crystal	space group	method	electron effective mass [m_e]
SrMg3SnN4	Cm, monoclinic	r2SCAN+rVV10	0.21
CsAgCaH4	I4mm, tetragonal	PBEsol+D3(BJ)	2.56
GaB2P3	P3m1	DFT (r2SCAN)	0.33
AlIn2GaTe2SeS	Cm, monoclinic	DFT-LDA	0.31